Simulation summary

Task: estimate the SCAN result for GeOTi₂ (#65).
Answer: density of states N(E) averaged over approximately EF ± 0.2 eV 0.311 states/eV per atom and mean Fermi speed 3.850 10⁵ m/s

Q: What does LDA (VWN) give for PdMoTe4 (P-3m1) (on the lattice of PtMoTe4)?
A: The density of states N(E) averaged over approximately EF ± 0.2 eV is 0.642 states/eV per atom.

Task: estimate the PW91 result for a 2D sheet of Cr₃Se₄.
Answer: density of states N(E) averaged over approximately EF ± 0.2 eV 0.473 states/eV per atom, spin polarization near EF 93.58 % and largest local magnetic moment (spin contribution) 3.345 μB

Q: What does TPSS give for hcp iron (#194)?
A: The density of states N(E) averaged over approximately EF ± 0.2 eV is 1.138 states/eV per atom and the mean Fermi speed is 3.914 10⁵ m/s.

Task: estimate the DFT-PBEsol result for GaS₄V (#65) (at 3 GPa) (remark: doubtful).
Answer: density of states N(E) averaged over approximately EF ± 0.2 eV 0.393 states/eV per atom

Q: What does WC give for PtNiGeSi (Pm) (at 15 GPa)?
A: The density of states N(E) averaged over approximately EF ± 0.2 eV is 0.316 states/eV per atom.

Q: What does DFT (LDA) give for NiAs-type MoN (P63/mmc)?
A: The density of states N(E) averaged over approximately EF ± 0.2 eV is 0.457 states/eV per atom and the mean Fermi speed is 7.060 10⁵ m/s.

Task: estimate the PW91 result for HfN₃Ta₂ (#174) (cell parameters taken from Ta₂NbN₃).
Answer: density of states N(E) averaged over approximately EF ± 0.2 eV 0.232 states/eV per atom

Task: estimate the DFT (r2SCAN) result for C₄MoZr₃ (#12).
Answer: density of states N(E) averaged over approximately EF ± 0.2 eV 0.347 states/eV per atom

Task: estimate the LDA (VWN) result for 3R-tantalum disulfide.
Answer: density of states N(E) averaged over approximately EF ± 0.2 eV 0.746 states/eV per atom and mean Fermi speed 2.775 10⁵ m/s

Task: estimate the LAK result for AgAu₂Sn (#187) (biaxial ε∥ = -1%, (0001) plane).
Answer: density of states N(E) averaged over approximately EF ± 0.2 eV 0.423 states/eV per atom

Q: What does DFT (r2SCAN) give for NaCl-type yttrium antimonide?
A: The density of states N(E) averaged over approximately EF ± 0.2 eV is 0.111 states/eV per atom.

Q: What does DFT (LDA) give for Ni6Ge2P (P-62m)?
A: The density of states N(E) averaged over approximately EF ± 0.2 eV is 0.219 states/eV per atom.

Task: estimate the DFT (LDA) result for Hf₂Zn (#139).
Answer: density of states N(E) averaged over approximately EF ± 0.2 eV 0.785 states/eV per atom and mean Fermi speed 3.771 10⁵ m/s

Q: What does DFT-PBE give for Co4HfZrNi4 (Cmmm) (on the lattice of Co4HfZrSi4)?
A: The density of states N(E) averaged over approximately EF ± 0.2 eV is 1.028 states/eV per atom, the spin polarization near EF is -54.21 % and the largest local magnetic moment (spin contribution) is 1.336 μB.

Q: What does DFT (r2SCAN) give for ordered TaW₀.₅Mo₀.₅C₂ (#38) (biaxial ε∥ = -1.5%, (010) plane)?
A: The density of states N(E) averaged over approximately EF ± 0.2 eV is 0.602 states/eV per atom and the ⟨σ∥⟩ (tension positive) is -11.87 GPa.